{"compound": "Hf2V2CN3", "space_group": "C2/m", "system": "+2% biaxial strain in the (100) plane", "method": "MACE-MPA-0 (machine-learned potential)", "energy relative to the unstrained cell [meV/atom]": 10.35, "mean in-plane stress, positive in tension [GPa]": 7.713}
{"compound": "orthorhombic Ba₂O₉SrTi₃", "space_group": "Cmmm", "system": "biaxially strained by +1% in the (001) plane, cell otherwise fixed", "method": "rigid-ion Morse (force field)", "energy relative to the unstrained cell [meV/atom]": 2.752, "mean in-plane stress, positive in tension [GPa]": 3.413}